Calculations on polar orthorhombic (Pca21) Hf₀.₅Zr₀.₅O₂ with Ba on 6.25% of the cation sites and compensating vacancies on 3.12% of the O sites ((111) film, 0% biaxial strain, one Hf₁₅Zr₁₅Ba₂O₆₂ SQS) with r²SCAN+rVV10 (remark: not checked against measurements) yield a lattice constant a of 5.297 Å, a lattice constant b of 5.034 Å and a lattice constant c of 5.118 Å.